Simulation summary

Compound; Functional; Common logarithm of the rate constant of the forward reaction in s⁻¹ per site, at 200 °C and unit coverages; Common logarithm of the rate constant of the forward reaction in s⁻¹ per site, at 300 °C and unit coverages; Common logarithm of the rate constant of the forward reaction in s⁻¹ per site, at 400 °C and unit coverages; 300 °C reverse rate constant per site at unit coverages, log10(k/s⁻¹)
surface step MeCp* + O* → cyclo[C(CH₂)CHCHCHCH]* + OH* on Rh(100); harmonic transition-state theory on RPBE//rev-vdW-DF2; 4.2; 5.5; 6.5; 3.3